{"compound": "CH2C(OH)CHCO(ads) on Rh(100)", "method": "rev-vdW-DF2", "minimum adsorbate–surface C–Rh distance [Å]": 2.00, "minimum adsorbate–surface O–Rh distance [Å]": 2.19, "maximum C–C bond distance in the adsorbate [Å]": 1.47, "longest C-O bond length in the adsorbate [Å]": 1.40}